First-principles data

Q: What does HSEsol give for NbCs₁₀AsS₈Cl₄ in Imm2?
A: The E_form is -1.47 eV/atom.

Q: What does r²SCAN+rVV10 give for Y4AgTe in Pnma?
A: The calculated VBM–CBM gap is 0.00 eV.

Q: What does r²SCAN+rVV10 give for melilite-type ZnBa₂Ge₂OS₆?
A: The magnetic moment is 0.00 Bohr magnetons per atom.

Q: What does r2SCAN meta-GGA give for VNb₁₅N₂₀ in Cm?
A: The maximum local moment m_max is 1.16 Bohr magnetons, the Js is 0.00 T, the magnitude of the spin polarization at the Fermi level is 0.00 % and the magnetic energy difference ΔE = E_other − EFM (lowest-energy other order) is -23 meV per magnetic atom.

Q: What does r2SCAN meta-GGA give for Zr3SnO7 in P21?
A: The calculated VBM–CBM gap is 3.22 eV.

Q: What does r2SCAN meta-GGA give for Ga₃Co₁₃ in Amm2?
A: The calculated VBM–CBM gap is 0.00 eV.

Task: estimate the r²SCAN+rVV10 result for a SnPrGe(041) slab in Cmcm.
Answer: surface energy σ 0.91 J/m2

Q: What does r2SCAN meta-GGA give for Sr3Ga2O6 in R-3c?
A: The K0 is 124 GPa.

Q: What does r2SCAN meta-GGA give for InPd₂Ho₂ in P4/mbm?
A: The density ρ is 10.18 g cm⁻³, the energy relative to competing phases is -18 meV atom⁻¹ and the density of states at the Fermi level is 0.49 per eV per atom.

Q: What does r2SCAN meta-GGA give for a rock-salt ScO(211) slab?
A: The surface energy σ is 1.21 J/m2.

Task: estimate the RPBE result for the (111) surface of Zr3TaSi2 in Fmm2.
Answer: hydrogen adsorption energy calculated with the RPBE functional -0.94 eV, RPBE adsorption energy of OH -1.748 eV and H adsorption energy minus OH adsorption energy (RPBE) 0.81 eV

Task: estimate the r²SCAN+rVV10 result for Nb₄PdCo₂Se₁₂ in C2/m.
Answer: interlayer sliding barrier 3.30 meV/Å² and energy barrier for interlayer sliding at the more resistant gap if two exist 3.30 meV/Å²

Task: estimate the r2SCAN meta-GGA result for Sc3CuAl3Si2 in P-62m.
Answer: density ρ 3.70 g cm⁻³, energy relative to competing phases -25 meV atom⁻¹, E_coh 4.67 eV/atom and density of states at the Fermi level 0.44 per eV per atom

Q: What does r²SCAN+rVV10 give for LaSbS₃ in P2₁/c?
A: The modulus of rigidity (G) is 17 GPa and the Young's modulus is 43 GPa.

Q: What does r2SCAN meta-GGA give for Co₂Sc₃Ge₃ in Cmcm?
A: The density ρ is 5.93 g cm⁻³, the energy relative to competing phases is 12 meV atom⁻¹, the E_coh is 4.87 eV/atom and the density of states at the Fermi level is 0.35 per eV per atom.

Task: estimate the r2SCAN meta-GGA result for Ba4Sn2O in P21/m.
Answer: E_form -1.31 eV/atom

Q: What does r2SCAN meta-GGA give for Ni₅ZrO₁₀B₂ in Pnma?
A: The modulus of rigidity (G) is 77 GPa and the Young's modulus is 202 GPa.

Q: What does r2SCAN meta-GGA give for Mo₂Nb₃O₁₂ in Pbcn?
A: The K0 is 62 GPa.

Q: What does the study of a defect (r²SCAN, against HSE06's band edges) give for interstitial Cu in danburite (CaSi₂B₂O₈)?
A: The E_form (mid-gap Fermi level, growth conditions favoring the defect) is 2.84 eV and the E_f(Cu_i) at EF = E_VBM + Eg/2 with μ_Cu at its elemental value is 2.84 eV.

Task: estimate the r²SCAN+U result for Ni₃La₄O₈ in I4/mmm.
Answer: maximum local moment m_max 1.39 Bohr magnetons, Js 0.00 T and magnetic energy difference ΔE = E_other − EFM (lowest-energy other order) -64 meV per magnetic atom

Q: What does vdW-DF-cx give for 4H-SnS₂?
A: The E_form is -0.45 eV/atom.
As measured, SnS2 (P-3m1) has a formation enthalpy of -153.55 kJ/mol, or -0.53049 eV/atom (298 K).

Task: estimate the r²SCAN+rVV10 result for Bi₃TlCs₄ in Pmm2.
Answer: E_form -0.46 eV/atom

Task: estimate the r2SCAN meta-GGA result for a Ni₂CrB₄(112) slab in Immm (remark: on (112), S next to Cr, H to B and Cr).
Answer: kinetic barrier to dissociation of surface-bound H₂S with the r2SCAN meta-GGA 0.50 eV and DFT-r2SCAN transition-state energy for bond cleavage in H₂S -0.14 eV

Task: estimate the r²SCAN0 result for FeCa₁₆Si₇O₃₂ in P1.
Answer: density ρ 3.41 g cm⁻³ and energy relative to competing phases 35 meV atom⁻¹

Task: estimate the r²SCAN+rVV10 result for a Th₄Ge₃N₂(100) slab in C2/m.
Answer: surface energy σ 1.31 J/m2

Task: estimate the a hydrogen-like model (on r²SCAN+rVV10's band mass) result for interstitial Mg in In₃BiS₄ in Cc (remark: a hydrogen-like estimate).
Answer: EC − ED 0.01 eV and energy separation between the deepest defect level and the nearest band edge 0.04 eV

Task: estimate the r²SCAN+rVV10 result for a rhombohedral Al₄C₃(0001) slab in R3̄m.
Answer: semilocal EA 2.50 eV and ionisation potential from a semi-local functional 4.18 eV

Q: What does HSE06 hybrid DFT give for V₄Nb₄CrBa₇O₂₄ in C2?
A: The magnetic moment is 0.00 Bohr magnetons per atom.

Task: estimate the r2SCAN meta-GGA result for Zr₄PbN₃ in P6₃/mmc.
Answer: magnetic moment 0.00 Bohr magnetons per atom

Task: estimate the HSE06 hybrid DFT result for sodalite-type Al₆Ca₄O₁₃.
Answer: calculated direct band gap 5.62 eV

Q: What does r2SCAN meta-GGA give for In₉Cu₄Mg₁₁ in Cmmm?
A: The E_form is -0.11 eV/atom.

Task: estimate the DFT-LDA result for interstitial C in HfSc₄N₄ in R3̄m.
Answer: E_bind (single C interstitial) 1.78 eV, volume change on inserting one C atom 0.2 Å³ and total magnetic moment of the cell with one extra C atom relative to the pristine cell 0.00 Bohr magnetons